When ZrW2O8 in P-3m1 (wavelength: 193, thickness: 1200, diameter: 40, bias: 3, gap: HSE06, bands: semilocal) is calculated with HSE06, with r2SCAN's spin-orbit correction, the calculated absorber energy bandgap (Eg) in the photodiode is 4.94 eV.
We ran PBEsol on hexagonal Y2ScCS2 in No. 194 and found that its shear modulus of elasticity is 72 GPa and its modulus of elasticity is 177 GPa.
When monoclinic YScSi2O4N2 in No. 15 is calculated with r2SCAN, the D_calc is 4.15 g/cm³, the decomposition energy (negative if stable) is 6 meV per atom and the E_coh is 6.71 eV per atom.
When Li2TaNbIr2Ga2 in R3m is calculated with r2SCAN+rVV10, the shear modulus of elasticity is 93 GPa and the modulus of elasticity is 241 GPa.
We ran r2SCAN+rVV10 on a (110)-oriented surface of cubic AlSb (aluminum antimonide) in No. 223 and found that its surface energy σ is 0.45 J/m².
We ran r2SCAN+rVV10, from the Fermi surface on cubic Hg4Sb2ONF12 in No. 216 and found that its direction-averaged plasma frequency is 2.34 eV.
When the (110) surface of RbBiO3 in Pm-3m is calculated with r2SCAN, the work function φ is 6.73 eV.
When NaCuF2 in R-3m is calculated with HSE06+D3, the calculated band-gap energy is 3.60 eV.